r2SCAN+rVV10 run on TiN (100), bare, tricarbonyl(trimethylenemethane)ruthenium adsorbed on a full inhibitor layer of diethyl sulfide (bound by Et2S → C2H5S* + C2H5*; 2.2 per nm²), less one molecule per cell,, 1.78 nm² cell finished: shortest adsorbate–surface O–Ti distance (O of the adsorbate, Ti of the surface) = 2.36 Å, vertical distance of the precursor's Ru above the undisturbed layer's highest heavy atom = 1.1 Å, adsorbate net charge from Bader analysis = -0.06 e